Task: estimate the rigid-ion Morse (force field) result for SnSi2O6 (C222) (+1.5% isotropic strain within the (001) plane).
Answer: volume per atom 17.0 Å³/atom

Q: What does PBE give for Ga6PAs5 (Cm) (-0.75% isotropic strain within the (001) plane)?
A: The volume per atom is 22.9 Å³/atom.